Calculated properties

1. Bi2 Pb1 Se4, freestanding sheet: DFT (PBEsol) mean electron mass 0.11 m_e